DFT results

Q: What does PBEsol at r2SCAN's lattice give for the point defect B_{i} in monoclinic HfO2 (charge +3, C1 symmetry, local vibrational mode: the 3rd highest of 3, mostly of atoms other than the defect's B) (remark: its lab check passed, but had no case like this; the structure may be metastable in r2SCAN; may lie within the host's longitudinal optical band)?
A: The harmonic wavenumber is 842 cm-1.